Calculated properties

protolytic elimination of HF from Pt(OH)F<sub>5</sub> + H<sub>2</sub>O to form Pt(OH)<sub>2</sub>F<sub>4</sub> in the gas phase / transition-state theory with Eckart tunneling on r2SCAN-D4//ωB97X-D3(BJ) (remark: the same calculation in ωB97M-V missed its lab check on rates; strong spin-orbit coupling is left out) / log₁₀ of the second-order rate constant (cm³ molecule⁻¹ s⁻¹) in the infinite-pressure limit at 100 °C -25.3 / log₁₀ of the second-order rate constant (cm³ molecule⁻¹ s⁻¹) in the infinite-pressure limit at 200 °C -22.5 / log₁₀ of the second-order rate constant (cm³ molecule⁻¹ s⁻¹) in the infinite-pressure limit at 300 °C -20.8 / log₁₀ of the second-order rate constant (cm³ molecule⁻¹ s⁻¹) in the infinite-pressure limit at 400 °C -19.5
gas-phase ligand-exchange reaction W(CH<sub>3</sub>)<sub>3</sub>F<sub>3</sub> + Al(CH<sub>3</sub>)<sub>3</sub> → W(CH<sub>3</sub>)<sub>4</sub>F<sub>2</sub> + Al(CH<sub>3</sub>)<sub>2</sub>F / transition-state theory with Eckart tunneling on r2SCAN-D4//ωB97X-D3(BJ) (remark: not checked against measurements; overstated, as the saddle lies below the reactants) / log₁₀ of the second-order rate constant (cm³ molecule⁻¹ s⁻¹) in the infinite-pressure limit at 100 °C -10.0 / log₁₀ of the second-order rate constant (cm³ molecule⁻¹ s⁻¹) in the infinite-pressure limit at 200 °C -11.2 / log₁₀ of the second-order rate constant (cm³ molecule⁻¹ s⁻¹) in the infinite-pressure limit at 300 °C -12.0 / log₁₀ of the second-order rate constant (cm³ molecule⁻¹ s⁻¹) in the infinite-pressure limit at 400 °C -12.6